Computed values

Cl at the Σ11 [1$\bar{1}$0] symmetric tilt grain boundary with (332) boundary plane in fcc Cu, solute in place of Cu, solute density per area 3.34 nm⁻² / r2SCAN (remark: the solute changed the boundary's structure) / closest Cl-Cu approach: 2.38 Å / closest Cl-Cl approach: 2.53 Å / Bader-analysis charge state of the chlorine solute (negative = electrons gained): -0.47 e / normal expansion relative to the clean grain boundary: 0.20 Å